Calculated properties

compound	space group	case	method	remark	result
cubic scandium trialuminide	No. 221	L12, pulled along [211], free to relax laterally and in shear	DFT-r2SCAN	-	transverse strain (perpendicular to the load and to [01-1], at 1% tensile strain) -0.2 %; transverse strain (perpendicular to the load and to [01-1], at 2.5% tensile strain) -0.4 %; transverse strain (perpendicular to the load and to [01-1], at 5% tensile strain) -0.8 %; transverse strain (perpendicular to the load and to [01-1], at 7.5% tensile strain) -1.3 %; transverse strain (perpendicular to the load and to [01-1], at 10% tensile strain) -1.9 %; transverse strain (perpendicular to the load and to [01-1], at 12.5% tensile strain) -2.5 %
gallium nitride	No. 186	ordered alloy formed by replacing 1 out of every 8 Ga atoms with Sc, wurtzite phase, neutral Ga7ScN8 cell with P3m1 symmetry, under uniaxial tensile stress in the [0001] direction	DFT-r2SCAN	-	transverse strain (along [2-1-10], at 1% tensile strain) -0.2 %; transverse strain (along [2-1-10], at 2.5% tensile strain) -0.5 %; transverse strain (along [2-1-10], at 5% tensile strain) -1.0 %; transverse strain (along [2-1-10], at 7.5% tensile strain) -1.4 %; transverse strain (along [2-1-10], at 10% tensile strain) -1.7 %; transverse strain (along [2-1-10], at 12.5% tensile strain) -1.9 %
WC	P-6m2	WC-type structure, under a constant hydrostatic pressure of 4 GPa, in tension along [0001], other stresses relaxed, stress and strain counted from the hydrostatic state	DFT-r2SCAN	past the first instability in r2SCAN	transverse strain (perpendicular to the load and to [2-1-10], at 30% tensile strain) -4.5 %; transverse strain (perpendicular to the load and to [2-1-10], at 32.5% tensile strain) -4.9 %; transverse strain (perpendicular to the load and to [2-1-10], at 35% tensile strain) -5.4 %
orthorhombic dimolybdenum carbide	No. 60	ζ-Fe2N-type structure (a < c < b), uniaxial tension along [010], other stresses relaxed	DFT-r2SCAN	past the first instability in r2SCAN	transverse strain (along [100], at 12.5% tensile strain) -3.9 %; transverse strain (along [100], at 15% tensile strain) -4.6 %; transverse strain (along [100], at 17.5% tensile strain) -5.4 %; transverse strain (along [100], at 20% tensile strain) -6.1 %
MoS2	P63/mmc	2H polytype, in tension along [0001], other stresses relaxed	r2SCAN+rVV10	-	transverse strain (along [2-1-10], at 11.3% tensile strain) -0.1 %; transverse strain (along [2-1-10], at 11.9% tensile strain) -0.1 %; transverse strain (along [2-1-10], at 12.5% tensile strain) -0.1 %; transverse strain (along [2-1-10], at 13.1% tensile strain) -0.1 %; transverse strain (along [2-1-10], at 13.8% tensile strain) -0.1 %; transverse strain (along [2-1-10], at 15% tensile strain) -0.1 %
cubic gallium antimonide	No. 216	tensile axis ∥ [100], all other σij = 0	DFT-r2SCAN	-	transverse strain (perpendicular to the load and to [010], at 30% tensile strain) -5.8 %; transverse strain (perpendicular to the load and to [010], at 32.5% tensile strain) -7.0 %
cubic hafnium carbide	No. 225	tensile axis ∥ [111], all other σij = 0	DFT-r2SCAN	past the first instability in r2SCAN	transverse strain (along [1-10], at 32.5% tensile strain) -4.0 %; transverse strain (along [1-10], at 35% tensile strain) -4.3 %; transverse strain (along [1-10], at 37.5% tensile strain) -4.7 %; transverse strain (along [1-10], at 40% tensile strain) -5.1 %
SnS2	P-3m1	1T polytype, in tension along [2-1-10], other stresses relaxed	r2SCAN+rVV10	-	transverse strain (along [01-10], at 15% tensile strain) -3.6 %
tetragonal niobium trialuminide	No. 139	D0_22, constant P = 4 GPa, tension ∥ [100], other stress components relaxed, stress and strain relative to the hydrostatically compressed cell	DFT-r2SCAN	past the first instability in r2SCAN	transverse strain (along [010], at 15% tensile strain) -5.8 %; transverse strain (along [010], at 16.2% tensile strain) -6.9 %; transverse strain (along [010], at 17.5% tensile strain) -10.8 %
hexagonal boron nitride	No. 186	WZ, [2-1-10] tension, other σij = 0	DFT-r2SCAN	past the first instability in r2SCAN	transverse strain (perpendicular to the load and to [0001], at 17.5% tensile strain) -2.1 %; transverse strain (perpendicular to the load and to [0001], at 20% tensile strain) -2.3 %; transverse strain (perpendicular to the load and to [0001], at 22.5% tensile strain) -2.5 %; transverse strain (perpendicular to the load and to [0001], at 25% tensile strain) -2.7 %; transverse strain (perpendicular to the load and to [0001], at 27.5% tensile strain) -2.9 %
Mo	Im-3m	ordered alloy with Rh on 1 of 16 Mo sites, neutral Mo15Rh cell of symmetry Pm-3m, in tension along [100], other stresses relaxed	DFT-r2SCAN	-	transverse strain (along [010], at 1% tensile strain) -0.3 %; transverse strain (along [010], at 2.5% tensile strain) -0.7 %; transverse strain (along [010], at 5% tensile strain) -1.3 %; transverse strain (along [010], at 7.5% tensile strain) -2.0 %; transverse strain (along [010], at 10% tensile strain) -2.8 %; transverse strain (along [010], at 11.2% tensile strain) -3.2 %
ruthenium	No. 194	ordered alloy formed by replacing 1 out of every 16 Ru atoms with Be, electrically neutral P-6m2 cell of Ru15Be, tensile test along [0001], fully relaxed apart from the imposed strain	DFT-r2SCAN	run without spin, though a magnetic state lies lower at the highest stress	transverse strain (along [2-1-10], at 1% tensile strain) -0.3 %; transverse strain (along [2-1-10], at 2.5% tensile strain) -0.6 %; transverse strain (along [2-1-10], at 5% tensile strain) -1.1 %; transverse strain (along [2-1-10], at 7.5% tensile strain) -1.5 %; transverse strain (along [2-1-10], at 10% tensile strain) -2.0 %; transverse strain (along [2-1-10], at 12.5% tensile strain) -2.5 %